DFT results

Within r2SCAN+rVV10, the reaction SiCl2(g) + Cl* → SiCl3* (insertion in a surface bond) at a surface Si atom on Cl/Si(001)-(2×1) with ε∥ = −1.5% (in-plane supercell area 2.29 nm²) is found to have a zero-point correction to the activation barrier (from the adsorbed state) of 0.00 eV, a zero-point correction to the transition-state energy (relative to the separated reactants) of 0.02 eV, a zero-point correction to the adsorption energy before reaction of 0.01 eV and a zero-point correction to the reaction energy (from the separated reactants to the product) of 0.07 eV.